First-principles data

## Ti3Ir [P4/mmm]
DFT (LDA) results
remark: without LO-TO splitting
highest phonon wavenumber at q = 0 (without LO–TO splitting): 275 cm⁻¹

## Sn3Ge12Si [R3m]
DFT-PBEsol results
remark: without LO-TO splitting
highest phonon wavenumber at q = 0 (without LO–TO splitting): 367 cm⁻¹

## Cu2NiSn [P4/mmm]
DFT-PBEsol results
remark: without LO-TO splitting
highest phonon wavenumber at q = 0 (without LO–TO splitting): 226 cm⁻¹

## CoAg5Al [I4mm]
PET-OMat-S (machine-learned potential) results
remark: without LO-TO splitting
highest phonon wavenumber at q = 0 (without LO–TO splitting): 235 cm⁻¹

## Cu5Hg [Cmmm]
DFT-r2SCAN results
remark: without LO-TO splitting
highest phonon wavenumber at q = 0 (without LO–TO splitting): 214 cm⁻¹

## Hf2TaWC4 [C2/m]
SevenNet-0 (machine-learned potential) results
remark: without LO-TO splitting
highest phonon wavenumber at q = 0 (without LO–TO splitting): 647 cm⁻¹

## β-beryllium oxide, +0.5% biaxial strain in the (001) plane
Tersoff (force field) results
remark: without LO-TO splitting
highest phonon wavenumber at q = 0 (without LO–TO splitting): 1467 cm⁻¹
lab value: unstrained BeO (bromellite, P63mc): highest zone-centre phonon 1097 cm⁻¹ (Raman)

## UReB3 [P63/mmc]
DFT-PBEsol results
remark: without LO-TO splitting
highest phonon wavenumber at q = 0 (without LO–TO splitting): 965 cm⁻¹

## CuCo2Ni [I-4m2]
DFT-PBEsol results
remark: without LO-TO splitting
highest phonon wavenumber at q = 0 (without LO–TO splitting): 281 cm⁻¹

## MgHfTiAg [P4mm]
PET-MAD-S 1.6 (machine-learned potential) results
remark: without LO-TO splitting
highest phonon wavenumber at q = 0 (without LO–TO splitting): 236 cm⁻¹

## C10Br8 [P21/c]
rVV10 results
remark: without LO-TO splitting
highest phonon wavenumber at q = 0 (without LO–TO splitting): 1484 cm⁻¹

## calcium tellurate (CaTeO4) [I4_1/a]
DFT-PBEsol results
remark: without LO-TO splitting
highest phonon wavenumber at q = 0 (without LO–TO splitting): 752 cm⁻¹